First-principles data

Crystal	Space group	Method	Result
WGe	P4/nmm	DFT-r2SCAN	density 14.00 g/cm³; energy above competing phases 113 meV/atom; cohesive energy 5.81 eV/atom; states at Fermi level 0.16 per eV per atom
MnFeVSb$_{2}$(PO$_{4}$)$_{6}$	R3	r2SCAN+U	volume 12.6 Å³/atom
CoPt$_{6}$	P$\bar{3}$m1	DFT-r2SCAN	volume 14.8 Å³/atom
ordered W$_{0.5}$Mo$_{0.5}$S$_{2}$	Pnma	r2SCAN+rVV10	density 6.24 g/cm³; energy above competing phases -2 meV/atom; cohesive energy 5.39 eV/atom
K3NaFeWO8	P3m1	r2SCAN+U	mass that the first step gives off as O2 2.4 %
Sc$_{3}$Ru$_{2}$Si$_{3}$	Cmcm	DFT-r2SCAN	volume 16.8 Å³/atom
TiNb$_{2}$O$_{3}$	P4/mmm	DFT-r2SCAN	net magnetic moment 0.00 μB/atom
RuRhB2	P-6m2	DFT-r2SCAN	density 9.24 g/cm³; energy above competing phases 80 meV/atom; cohesive energy 6.32 eV/atom; states at Fermi level 0.54 per eV per atom